DFT results

Q: What does SCAN give for Bi8Sr7O24 [P1, No. 1]?
A: The formation energy per atom is -1.77 eV atom⁻¹.